Calculations on Ir4SbAs3S4 (R3) with LDA (remark: doubtful: it includes the strain energy of another functional's geometry) yield a mixing energy relative to IrSbS and IrAsS in the P213 structure of 25.48 meV atom⁻¹.